{"compound": "tetragonal BaAuInO₄", "space_group": "P4/nmm, no. 129", "method": "r2SCAN", "mass per unit volume [g/cc]": 7.05, "E_hull (compound itself excluded from the hull) [meV atom⁻¹]": 290, "E_coh [eV per atom]": 4.15}
{"compound": "orthorhombic GaO", "space_group": "Pnnm, no. 58", "method": "r²SCAN+rVV10", "mass per unit volume [g/cc]": 4.77, "E_coh [eV per atom]": 4.69}